Computed values

With r2SCAN meta-GGA, we obtain for NaAgRuF6 in P-31c an electron DOS effective mass of 5.8 m0, an effective density of states in the conduction band at 300 K of 3.5e+20 cm^-3, a separation between the lowest conduction band and the next one of the same spin of 0.00 eV, an energy of the opposite-spin conduction band minimum above the CBM of 1.61 eV, a valence-band hole effective mass of 3.9 m0 and a hole density-of-states effective mass of 2.5 m0. With r2SCAN meta-GGA, we obtain for Au2P3 in C2/m an imaginary part of the interband dielectric function at 3 eV of 15 and an imaginary part of the interband dielectric function at 5 eV of 13. With r2SCAN meta-GGA, we obtain for CaPd4ZnAl2 in R-3m a ΔHf of -0.74 eV/atom. With r2SCAN meta-GGA, we obtain for Hf3CoPd2Al3 in P-62m an unscreened free-carrier plasma energy ħω_p of 3.00 eV, an unscreened plasma energy (minimum over polarisation directions) of 1.44 eV, a position of the lowest plasmon resonance of 16.63 eV, a fraction of incident sunlight absorbed by an opaque specimen of 45 %, a daylight transmission at 10 nm thickness of 17 % and a hyperbolic window width of 0.21 eV. Calculations on RhZn5 in P-62m with r2SCAN meta-GGA yield an optical dielectric constant (real part, 633 nm) of -8.3 and an imaginary permittivity ε″ at 633 nm of 13. With HSE06 hybrid DFT, we obtain for C18H15Br2NO2 in Pc a computed E_gap of 3.05 eV. Calculations on K3TaO4 in Fmm2 with r2SCAN meta-GGA yield a mean Bader charge on potassium atoms of 0.84 e, a mean Bader charge on tantalum atoms of 2.73 e and a mean Bader charge on oxygen atoms of -1.31 e. Calculations on LiTa2H6 in C2/m with r2SCAN meta-GGA yield an ωp of 4.51 eV, a r.m.s. Fermi speed of 4.70 ×10⁵ m/s, a ρλ of 12.5 ×10⁻¹⁶ Ω m², a minimum unscreened plasma frequency of 0.58 eV, a maximum plasma frequency of 5.64 eV and a product of bulk resistivity and mean free path (ρ0λ) along the optimal axis of 8.19 ×10⁻¹⁶ Ω m².